DFT results

1. ZrCdGa2 in P4/mmm: HSE06 (remark: without LO-TO splitting) ω$_{max}$(Γ) 214 cm-1
2. Ti$_2$PtAl$_3$ in R$\bar{3}$m, no. 166: PBEsol (remark: without LO-TO splitting) ω$_{max}$(Γ) 543 cm-1
3. CaMg$_2$Ag$_2$ in I4/mmm, no. 139, +2% (100) biaxial strain, out-of-plane dimension fixed: HSE06 (remark: without LO-TO splitting) ω$_{max}$(Γ) 254 cm-1
4. BaIn2O4 in Fd-3m: r²SCAN+D3(BJ) (remark: without LO-TO splitting) ω$_{max}$(Γ) 604 cm-1
5. Ba$_4$H$_4$At$_3$Br in I4mm, no. 107: r2SCAN (remark: without LO-TO splitting) ω$_{max}$(Γ) 877 cm-1
6. Ca$_6$ZrSe$_8$ in Fm$\bar{3}$m, no. 225, -2.25% (001) biaxial strain, out-of-plane dimension fixed: PBEsol (remark: without LO-TO splitting) ω$_{max}$(Γ) 276 cm-1
7. Ti4SiCN2 in Pmm2: PBEsol (remark: without LO-TO splitting) ω$_{max}$(Γ) 670 cm-1
8. KNa$_2$Au$_3$BiSb in R3m, no. 160: PBEsol (remark: without LO-TO splitting) ω$_{max}$(Γ) 189 cm-1
9. Y$_2$Rh in Fm$\bar{3}$m, no. 225: SevenNet-0 (machine-learned potential) (remark: without LO-TO splitting) ω$_{max}$(Γ) 161 cm-1
10. Hg$_2$SnSiAs$_4$ in I$\bar{4}$2m, no. 121: PBEsol (remark: without LO-TO splitting) ω$_{max}$(Γ) 372 cm-1
11. xenon difluoride (XeF$_2$) in I4/mmm, no. 139, at 2 GPa: vdW-DF3-opt1 (remark: without LO-TO splitting) ω$_{max}$(Γ) 479 cm-1
12. In$_6$NP$_4$As in R3, no. 146, +2% (0001) biaxial strain, out-of-plane dimension fixed: PBEsol (remark: without LO-TO splitting) ω$_{max}$(Γ) 425 cm-1
13. Cd$_2$Hg$_4$STe$_5$ in P3m1, no. 156, [1$\bar{1}$00] axis strained by +1.5%, remaining dimensions unchanged: Stillinger-Weber (force field) (remark: without LO-TO splitting) ω$_{max}$(Γ) 304 cm-1
14. Na$_2$ScO$_6$I in R$\bar{3}$, no. 148: HSE06 (remark: without LO-TO splitting) ω$_{max}$(Γ) 845 cm-1
15. CaZn$_7$S$_5$Se$_3$ in P3m1, no. 156: PBEsol (remark: without LO-TO splitting) ω$_{max}$(Γ) 337 cm-1
16. Ti$_2$Ru$_3$IrAl$_2$ in I$\bar{4}$m2, no. 119: PBEsol (remark: without LO-TO splitting) ω$_{max}$(Γ) 391 cm-1